1. Al4InSe7 [Pmn21, No. 31]: r2SCAN+rVV10 Bader partial charge averaged over In sites 0.88 e, Bader partial charge averaged over Al sites 2.22 e, Bader partial charge averaged over Se sites -1.40 e
2. Al2VO5 [Cmcm]: r2SCAN+U Bader partial charge averaged over Al sites 2.59 e, Bader partial charge averaged over V sites 2.22 e, Bader partial charge averaged over O sites -1.48 e
3. GeLaOPt [P4/nmm, No. 129]: r²SCAN Bader partial charge averaged over La sites 2.01 e, Bader partial charge averaged over Pt sites -0.80 e, Bader partial charge averaged over Ge sites 0.16 e, Bader partial charge averaged over O sites -1.36 e
4. InV5 [Cmmm, No. 65]: r²SCAN Bader partial charge averaged over V sites 0.16 e, Bader partial charge averaged over In sites -0.81 e